Computed values

TaSiC2 (space group P3m1), neutral C vacancy (site 4 of 6), 36-atom cell
functional: LDA
density of states within about 0.4 eV of the Fermi energy: 0.319 states/eV per atom

WN (space group P63mc), B substituting for N, 1 in 18
functional: PBEsol
density of states within about 0.4 eV of the Fermi energy: 0.565 states/eV per atom

AgCuAl (space group Imm2), neutral Al vacancy, 27-atom cell
functional: r²SCAN
density of states within about 0.4 eV of the Fermi energy: 0.252 states/eV per atom

AgAlSb<sub>4</sub>O<sub>12</sub> (space group P2/m, monoclinic), neutral F in an interstitial position, 36 atoms/cell
functional: r²SCAN
density of states within about 0.4 eV of the Fermi energy: 0.140 states/eV per atom

Na<sub>3</sub>AgIn<sub>2</sub> (space group Fd-3m, cubic), Ag-site Zn, 1 of 4 replaced
functional: optB88-vdW
density of states within about 0.4 eV of the Fermi energy: 0.340 states/eV per atom

ZrTaC<sub>2</sub> (space group R-3m, rhombohedral)
functional: r²SCAN
density of states within about 0.4 eV of the Fermi energy: 0.267 states/eV per atom

Hf<sub>2</sub>Ti<sub>3</sub>N<sub>5</sub> (space group R-3m, rhombohedral)
functional: optB88-vdW
density of states within about 0.4 eV of the Fermi energy: 0.391 states/eV per atom

GeSiC (space group P3m1, trigonal), neutral C-on-Ge antisite defect (next to 4 C), 24 atoms/cell
functional: GFN1-xTB (tight binding)
density of states within about 0.4 eV of the Fermi energy: 0.229 states/eV per atom

Co2NiSi6 (space group P-3m1), Sb substituting for Si (next to 1 Co and 3 Ni), 1 in 24
functional: PBEsol
density of states within about 0.4 eV of the Fermi energy: 0.223 states/eV per atom

TaWS<sub>3</sub>Se (space group P3m1, trigonal), S-site Sb (site 2 of 3), 1 of 12 replaced
functional: rev-vdW-DF2
remark: doubtful
density of states within about 0.4 eV of the Fermi energy: 0.484 states/eV per atom

HfTi3N4 (space group P4/mmm)
functional: PBE
density of states within about 0.4 eV of the Fermi energy: 0.404 states/eV per atom

Hf<sub>8</sub>C<sub>5</sub> (space group R-3m, rhombohedral), neutral C vacancy defect (site 3 of 3), 26 atoms/cell
functional: r²SCAN
density of states within about 0.4 eV of the Fermi energy: 0.439 states/eV per atom

MgSnSb<sub>2</sub> (space group R3m, rhombohedral), neutral Sn vacancy defect, 28 atoms/cell
functional: LDA
density of states within about 0.4 eV of the Fermi energy: 0.255 states/eV per atom

TiTaC<sub>2</sub> (space group R-3m, rhombohedral), C-site P, 1 of 14 replaced
functional: PBEsol
density of states within about 0.4 eV of the Fermi energy: 0.310 states/eV per atom

3R-silver nickelate (space group R-3m, rhombohedral), Ni-site Ge, doped with 14.3% germanium
functional: PBE
density of states within about 0.4 eV of the Fermi energy: 0.407 states/eV per atom
spin polarization near the Fermi level: 83.91 %
net spin magnetisation per cell: 6.999 Bohr magnetons
maximum local spin moment: 0.898 Bohr magnetons

L10 CuNi
functional: PBE
remark: doubtful
density of states within about 0.4 eV of the Fermi energy: 1.103 states/eV per atom

Cu<sub>2</sub>NF (space group P-4m2, tetragonal), F-site O, doped with 12.5% oxygen
functional: r²SCAN
density of states within about 0.4 eV of the Fermi energy: 0.360 states/eV per atom

alpha-zirconium monosilicide (space group Pnma, orthorhombic), Zr-site Nb, biaxial ε<sub>∥</sub> = -0.75% on (010), 25% Nb
functional: r²SCAN
density of states within about 0.4 eV of the Fermi energy: 0.369 states/eV per atom

Si<sub>4</sub>Ge<sub>3</sub>C (space group P-43m, cubic)
functional: GFN1-xTB (tight binding)
density of states within about 0.4 eV of the Fermi energy: 0.167 states/eV per atom
VRH shear modulus G: 46.20 GPa
Young's modulus E in the Hill approximation: 120.0 GPa
mixing energy relative to SiGe and SiC in the F-43m structure: 138.3 meV per atom
Voigt-Reuss-Hill Poisson ratio ν<sub>VRH</sub>: 0.299
empirically estimated Vickers hardness: 6.976 GPa

Ni<sub>5</sub>Al<sub>3</sub> (space group Cmmm, orthorhombic), Ni-site Cu (next to 6 Al and 7 Ni), 20% Cu doping, -2% biaxial strain in the (001) plane ({110} in the parent tetragonal cell)
functional: LDA
density of states within about 0.4 eV of the Fermi energy: 0.455 states/eV per atom

MoAl5 (space group P6322), Cd substituting for Al (site 2 of 3), 1 in 30
functional: PBEsol
density of states within about 0.4 eV of the Fermi energy: 0.250 states/eV per atom

Ti<sub>3</sub>Nb<sub>2</sub>CN<sub>4</sub> (space group Cm, monoclinic), Nb-site Ta (next to 2 C and 4 N), doped with 16.7% tantalum
functional: vdW-DF-cx
density of states within about 0.4 eV of the Fermi energy: 0.397 states/eV per atom

SnSi<sub>7</sub> (space group P3m1, trigonal), Si-site Ga (site 1 of 7), 1 of 28 replaced
functional: PBE
density of states within about 0.4 eV of the Fermi energy: 0.089 states/eV per atom

TaMoS2Se2 (space group P-6m2), neutral Se vacancy, 24-atom cell
functional: PBE+D3(BJ)
density of states within about 0.4 eV of the Fermi energy: 0.438 states/eV per atom

211 MAX phase Zr<sub>2</sub>AlC, neutral Zr vacancy defect, 32 atoms/cell
functional: LDA
density of states within about 0.4 eV of the Fermi energy: 0.538 states/eV per atom

TiSTe, sheet, in-plane strain ε<sub>xx</sub> = ε<sub>yy</sub> = +3%
functional: AM05
density of states within about 0.4 eV of the Fermi energy: 0.376 states/eV per atom

AgAu (space group R-3m, rhombohedral), Ag-site Cd, 1 of 16 replaced
functional: PBEsol
density of states within about 0.4 eV of the Fermi energy: 0.288 states/eV per atom

HfZr<sub>3</sub>C<sub>4</sub> (space group P4/mmm, tetragonal), neutral Zr vacancy defect (site 2 of 2), 32 atoms/cell
functional: PBEsol
density of states within about 0.4 eV of the Fermi energy: 0.253 states/eV per atom

MnP-type platinum silicide, neutral Si vacancy defect, -2% biaxial strain in the (001) plane, 32-atom supercell
functional: PBE
density of states within about 0.4 eV of the Fermi energy: 0.229 states/eV per atom

rock-salt tantalum monocarbide, neutral O in an interstitial position, 32 atoms/cell
functional: PBE
density of states within about 0.4 eV of the Fermi energy: 0.306 states/eV per atom

L12 PdAu<sub>3</sub> (space group Pm-3m, cubic), neutral Au vacancy defect, 32 atoms/cell
functional: PBE
remark: doubtful
density of states within about 0.4 eV of the Fermi energy: 0.411 states/eV per atom

Zr3CN2 (space group I4/mmm), Cl substituting for N, 1 in 10
functional: LAK
density of states within about 0.4 eV of the Fermi energy: 0.257 states/eV per atom